DFT results

Q: What does r2SCAN on HSE06 geometries give for interstitial B in diamond cubic Si (Fd-3m) (charge 0, spin 1/2, about Cs symmetry, nucleus: Si with 4 Si at 2.33 to 2.36 Å, 3.26 Å from the atom with the most spin) (remark: this charge is never the stable one)?
A: The site spin magnetisation (Voronoi-cell integration) is 0.138 electrons.

Task: estimate the DD-PBE0 on HSE06 geometries result for an interstitial hydrogen atom in monoclinic hafnium dioxide (P21/c, #14) (charge 0, spin 1/2, about C1 symmetry, nucleus: Hf with 7 O at 2.05 to 2.26 Å and 1 H at 2.13 Å, 2.13 Å from the atom with the most spin) (remark: this charge is never the stable one).
Answer: site spin magnetisation (Voronoi-cell integration) 0.049 electrons

Task: estimate the PBEsol on HSE06 geometries result for the complex formed by an interstitial fluorine atom and an interstitial fluorine atom in α-quartz silicon dioxide (charge -1, spin 1/2, about C1 symmetry, nucleus: Si with 4 O at 1.60 to 1.66 Å, 1.66 Å from the atom with the most spin) (remark: this charge is never the stable one; HSE06, which gave the structure, may spread the hole too far).
Answer: site spin magnetisation (Voronoi-cell integration) 0.002 electrons

Q: What does HSE06 hybrid DFT give for an interstitial titanium atom in β-trisilicon tetranitride (charge 0, spin 1, about Ci symmetry, nucleus: Si with 4 N at 1.73 to 1.74 Å, 3.47 Å from the atom with the most spin, mean of 2 alike, the higher in isotropic coupling's size of 2 such) (remark: this charge is never the stable one)?
A: The site spin magnetisation (Voronoi-cell integration) is 0.009 electrons, the l = 0 projected spin population in the atom's PAW sphere is 0.003 electrons, the PAW-sphere p spin population of the atom is 0.001 electrons and the integrated d spin density inside the atomic PAW sphere is 0.001 electrons.

Task: estimate the r2SCAN on HSE06 geometries result for the complex formed by a silicon vacancy and a phosphorus substitutional on silicon in 4H-carborundum (4H polytype, charge -1, spin 1, on the hexagonal site of Si and the quasi-cubic site of Si, about Cs symmetry, nucleus: Si with 4 C at 1.82 to 1.90 Å, 1.82 Å from the atom with the most spin, mean of 2 alike).
Answer: site spin magnetisation (Voronoi-cell integration) 0.000 electrons